{"formula": "Ge3AsP2", "sg": "C2/m", "case": "at 600 K", "xc": "r2SCAN+rVV10", "median speed (heat carriers along the best direction) [km/s]": 2.1, "median lifetime (heat carriers along the best direction) [ps]": 17}